DFT results

Compound & Space group & System & Method & Remark & Result \\
\hline
model SiOCH: methylated a-SiO2, 2.8 Si-CH3 nm⁻², 1.4 OH nm⁻² & - & reaction O-H* + RuCpEt(CO)2 → O-RuEt(CO)2* + CpH (RuCpEt(CO)2 = dicarbonyl(cyclopentadienyl)(ethyl)ruthenium) at a full inhibitor layer of bis(dimethylamino)dimethylsilane (bound by SiMe2(NMe2)2 + H* → SiC4H12N* + C2H7N; 0.7 per nm²), slab cell with a surface area of 1.45 nm² & r²SCAN+rVV10 & one patch of a glass that a learned potential made; the slab may have a lower form & reacting H-C distance at the transition state 1.30 Å; reacting Ru-O distance at the transition state 2.12 Å; reacting O-H distance at the transition state 1.33 Å; reacting Ru-C distance at the transition state (shortest of 5) 2.46 Å; reacting Ru-C distance at the transition state (longest of 5) 3.23 Å \\
the reaction Zn(C2H5)Cl* → Zn(C2H5)* + Cl* on Ni(111) & - & - & harmonic transition-state theory on r²SCAN+rVV10//rev-vdW-DF2 & the same calculation in rev-vdW-DF2 missed its lab check on barriers; no saddle, as the path falls straight to the products; a reactant or product has no intact minimum & log10 of the backward rate constant in s⁻¹ (300 °C, per site at unit coverages) 10.1 \\
Ru(10-11) with adsorbed CH3NC(CH3)NCH2 & - & - & rev-vdW-DF2 & - & shortest bond from adsorbate C to surface Ru 2.20 Å; shortest bond from adsorbate N to surface Ru 2.07 Å; C-H bond length within the adsorbate 1.15 Å; longest C-N bond length within the adsorbate 1.46 Å; C-C bond length within the adsorbate 1.50 Å \\
protonation of adsorbed acac by H2O* to form Hacac* and OH* on Mo(321) & - & Hacac: acetylacetone (enol), acac: acetylacetonate & rev-vdW-DF2 & this method missed its lab check & activation barrier from the separately adsorbed reactants 0.41 eV \\
pristine W(110) & - & Mo(CO)6 adsorbed on a full inhibitor layer of butylamine (bound by BuNH2 → C4H10N* + ½ H2; 6.1 per nm²), less one molecule per cell,, slab cell with a surface area of 1.48 nm² & rev-vdW-DF2//r²SCAN+rVV10 & not checked against measurements; it binds more strongly between the inhibitors & molecular adsorption energy (negative if bound) -0.35 eV \\
bare (110) face of NiAl & - & O atom (in C3NiO3; bonded to C; O-C 1.14 Å) of reacted Ni(CO)4 (split into C3NiO3 (on Al and Ni) and CO (on Ni)), adsorbed at a surface density of 1.08 × 10¹⁴ per cm² & r²SCAN ΔSCF on r²SCAN+rVV10 geometries & not checked against measurements; other products may be lower; a charge-transfer final state, so the main line may lie higher & core-level O 1s binding-energy shift (relative to O bonded to C in gaseous Ni(CO)4, after adding the adsorbate-free surface's work function) -2.62 eV; final-state (screening) part of the O 1s shift (relative to O bonded to C in gaseous Ni(CO)4, after adding the adsorbate-free surface's work function) -2.65 eV \\
single W atom on free-standing ML 1H-WS2 with a pair of nearest-neighbour vacant S columns & - & - & HSE06+rVV10 on r²SCAN+rVV10 geometries & not checked against measurements; leaving the opening costs more & barrier to pass through the sheet from where it lands 2.05 eV \\
2H-MoS2 & P6_3/mmc, #194 & Ni_Mo center & DD-RSH-CAM & a charge may not be stable; a lower state may be missing; this method missed its lab check on levels & zero phonon line (hole capture at charge -2) 1.09 eV; relaxation energy (hole capture at charge -2) 0.04 eV; emission peak if radiative (hole capture at charge -2) 1.06 eV; emission width at 300 K (hole capture at charge -2) 0.11 eV \\
CH3OH adsorbate on Al-terminated γ-TiAl (110) & - & - & RPBE//rev-vdW-DF2 & the same calculation in rev-vdW-DF2 missed its lab check & adsorption energy (negative if bound) -0.30 eV; formation energy (against CH4(g), H2O(g) and H2(g)) 0.99 eV \\
hexagonal GaN & - & V_N–Fe_Ga complex, charge +1, spin 5/2, about Cs symmetry, nucleus: Ga with 4 N at 1.94 to 1.96 Å, 3.19 Å from the atom with the most spin, mean of 2 alike & r²SCAN on HSE06 geometries & - & quadrupole coupling eQVzz/h of ⁶⁹Ga 6.80 MHz; net spin on the atom (in its Voronoi cell) 0.011 electrons \\
CHCHCHCC* → CHCHCH* + C2* on Si-terminated PtSi(011) (b < a < c) & - & - & RPBE//rev-vdW-DF2 & not checked against measurements; the surface itself rearranges & reaction energy (each species adsorbed separately) 1.09 eV \\
Si2N2O & Cmc21 & N on O's site next to a vacancy of O, charge +1, atom: N with 3 Si at 1.65 to 1.76 Å, 2.7 Å from the defect & PBEsol ΔSCF on r²SCAN geometries & such values missed their lab check & core-level N 1s binding-energy shift (relative to the perfect crystal) 1.35 eV \\
amorphous Hf0.5Zr0.5O2 on amorphous SiO2 & - & Si atom (bonded to 4 O at 1.63 to 1.65 Å; 0.2 Å into the amorphous Hf0.5Zr0.5O2 from the interface) in a stack & PBEsol ΔSCF on HSE06 geometries & atoms' shifts narrowly missed their lab check; one small model of the interface; the frozen core made Si's shifts 12% too large in test molecules; includes this model's interface dipole & core-level Si 2p binding-energy shift (relative to the mean line inside the amorphous SiO2) -0.31 eV; initial-state part of the Si 2p shift (relative to the mean line inside the amorphous SiO2) 0.15 eV; final-state (screening) part of the Si 2p shift (relative to the mean line inside the amorphous SiO2) -0.46 eV \\
a-Al2O3 (7.2 OH/nm²) & - & reaction O-H* + MoO2Cl2 → O-MoO2Cl* + HCl at a full inhibitor layer of butylamine (bound by BuNH2 + OH* → C4H10N* + H2O; 3.6 per nm²), slab cell with a surface area of 1.11 nm² & HSE06-D3(BJ)//r²SCAN+rVV10 & not checked against measurements; an unconfirmed saddle; one patch of a glass that a learned potential made; the slab has a lower form & transition-state energy (relative to the separated reactants) -0.48 eV; activation barrier (from the adsorbed state) 0.64 eV \\
bare (100) face of TiN & - & reaction [C2H3O2]* + Mo(NMe2)4 → NMe2* + [C2H3O2]Mo(NMe2)3* (Mo(NMe2)4 = tetrakis(dimethylamido)molybdenum) at a full inhibitor layer of acetic acid (bound by AcOH → C2H3O2* + ½ H2; 5.6 per nm²), surface cell area 1.78 nm², p = 10 Pa & transition-state theory on optB88-vdW//r²SCAN+rVV10 & not checked against measurements; from a constrained structure, not a true saddle; its electronic state is in doubt; the final products' energy is unknown; with estimated vibrations & log10 of the net rate per site in s⁻¹, ignoring competing reactions (150 °C) -42.3; log10 of the net rate per site in s⁻¹, ignoring competing reactions (250 °C) -35.6; log10 of the net rate per site in s⁻¹, ignoring competing reactions (350 °C) -30.9 \\
the gas-phase reaction AsH2(OiPr) → AsH + iPrOH & - & - & transition-state theory on r²SCAN-D4//PBE0-D3(BJ) & not checked against measurements; the products need a change of spin & log10 of the high-pressure rate constant in s⁻¹ (200 °C) -8.4; log10 of the high-pressure rate constant in s⁻¹ (300 °C) -4.6; log10 of the high-pressure rate constant in s⁻¹ (400 °C) -1.9 \\